Mo2S2SeTe (C2/m), sheet, 2 layers; HSE06+D3; computed bandgap energy: 1.8 eV
MgMn2P2O8F2 (P-1), neutral vacant manganese site (Va_Mn) (site 2 of 2), 30-atom simulation cell; DFT (LDA); cell spin magnetic moment: 3 μ_B; highest spin magnetic moment among all atomic sites: 3.710 μ_B
Co2Al5 (P63/mmc); DFT-HSE06 (remark: doubtful: it includes the strain energy of another functional's geometry); ΔHf: -0.3 eV/atom; vs experimental value: formation enthalpy = -70 kcal/mol (298 K)
MnFe2Ni2 (P4/mmm); MACE-MPA-0 (machine-learned potential) (remark: doubtful: it relaxed to a cell whose proportions differ from the given one's by over 8%); GH: 89.11 GPa; E_VRH: 223.8 GPa; elastic stiffness coefficient c11: 284.4 GPa; elastic stiffness coefficient c12: 40.96 GPa; elastic stiffness coefficient c13: 114.0 GPa; elastic stiffness coefficient c33: 277.9 GPa
CaLa2Cu4Si4 (Immm), neutral vacant silicon site (Va_Si) (3-fold site), 33-atom simulation cell; N12; DOS near EF (about ±0.4 eV): 0.480 states/eV per atom
Zr2Ir2Al3Ga (Cm); SevenNet-l3i5 (machine-learned potential); transverse acoustic velocity vT in polycrystalline form: 1.502 km/s; Debye temperature from elastic constants: 197.4 K
CdSe (Fm-3m), Sn substituting for Se, 1 in 16; DFT-PBEsol (remark: doubtful); substitution energy: 2.2 eV
ScRhNi4 (F-43m), neutral vacant scandium site (Va_Sc), 24-atom simulation cell; DFT-HSE06 (remark: doubtful: the cells may be in different spin or electronic states, so their differences needn't come from the stated change); DOS near EF (about ±0.4 eV): 0.399 states/eV per atom; degree of spin polarisation around EF: -37.05 %; cell spin magnetic moment: 14.84 μ_B; highest spin magnetic moment among all atomic sites: 0.973 μ_B
ordered Ni2Ge0.5Si0.5 (Pmn21), (100) face, 3.7 Å thin film; EV93; vacuum work function: 4.2 eV
Cu15In4 (P4/mmm); HISS; DOS near EF (about ±0.4 eV): 0.234 states/eV per atom
Ga2AlP2Sb (Cm); MACE-MPA-0+D3(BJ) (machine-learned potential); Debye temperature from elastic constants: 349.9 K
layered perovskite Sr2RuO4 (I4/mmm), chlorine-on-oxygen substitution (Cl_O) (next to 1 Ru), site fraction 1/20; MACE-MPA-0 (machine-learned potential); substitution energy: 1.5 eV
WMoC (P-3m1), (10-10) surface, 7.9 Å film; DFT-r2SCAN; DOS near EF (about ±0.2 eV): 0.619 states/eV per atom
SnGe6Si9 (Pm), Ga substituting for Si (site 1 of 9), 1 in 18; WC (remark: doubtful: it includes the strain energy of another functional's geometry); substitution energy: 0.2 eV
ScMnFe2C (P4/mmm); DFT-HSE06; net magnetic moment μ: 1.5 Bohr magnetons per atom
Sc3P (Pnma), (010) face, 4.1 Å thin film; DFT (LDA) (remark: doubtful: it includes the strain energy of another functional's geometry); surface formation energy: 1.7 J m⁻²
Fe2Al (P-3m1), (0001) face, 12.7 Å thin film; DFT (LDA); surface formation energy: 3.2 J m⁻²
VMo4Ir5 (P4/mmm), (110) face, 7.7 Å thin film; HISS; vacuum work function: 4.8 eV
A15 Mo3Si (Pm-3n), gold-on-silicon substitution (Au_Si), site fraction 1/8; DFT (LDA); DOS near EF (about ±0.4 eV): 0.480 states/eV per atom
Cd6HgSe7 (R3m); DFT-HSE06; computed width of the largest electronic gap close to EF: 1.023 eV; computed HOMO-LUMO gap: 1.023 eV
SrYAgSSe2 (Cmcm), (110) face, 7.8 Å thin film; HSE03; computed smallest valence-to-conduction band gap at the same k-point: 2.597 eV
KAs4O6Br (P6/mmm); BLYP+D3; computed width of the largest electronic gap close to EF: 2.764 eV; computed HOMO-LUMO gap: 2.764 eV
Hf2Cu2Ga (P4/mbm), tin-on-gallium substitution (Sn_Ga), site fraction 1/6; r2SCAN+SOC (remark: doubtful: it includes the strain energy of another functional's geometry); substitution energy: 0.0 eV
Y2Ni2Ga (Immm); DFT-r2SCAN; DOS near EF (about ±0.2 eV): 0.627 states/eV per atom
Sn2Cd2PbSeTe4 (Cmmm); mBEEF (remark: doubtful: it includes the strain energy of another functional's geometry); Sn2Pb3SeTe4–Sn2Cd3SeTe4 mixing energy (I4/mmm endmembers as reference): 4.547 meV atom⁻¹
chalcopyrite CuAlS2, antimony-on-sulfur substitution (Sb_S), site fraction 1/16; DFT-r2SCAN; substitution energy: 3.3 eV
Cr2Se3 (P-31c), platinum-on-chromium substitution (Pt_Cr) (site 2 of 3), site fraction 1/16; DFT-r2SCAN; unit-cell edge length a: 6.346 Å; cell parameter along the c axis: 11.77 Å; average of the 6 shortest interatomic distances from the doping site: 2.562 Å; atomic volume change ΔΩ/Ω0: 0.174 %
Cu2Al3 (P-3m1), (11-20) face, 6.1 Å thin film; DFT (LDA); computed bandgap energy: 0.0 eV
LaIrAl2 (R3m), (11-20) face, 6.5 Å thin film; DFT (LDA) (remark: doubtful: it includes the strain energy of another functional's geometry); surface formation energy: 1.4 J m⁻²
MgPt6Pd (Fm-3m), neutral platinum-on-palladium antisite defect (Pt_Pd), vs. pure elements, 32 atoms/cell; DFT-r2SCAN; formation energy: 0.0 eV
HfTa2C2 (Immm), (010) surface, 4.3 Å film; PET-OMAD-S (machine-learned potential); surface formation energy: 2.5 J m⁻²
Rh3In4 (R-3m), neutral indium interstitial (In_i), 28-atom simulation cell; BEEF-vdW; DOS near EF (about ±0.4 eV): 0.377 states/eV per atom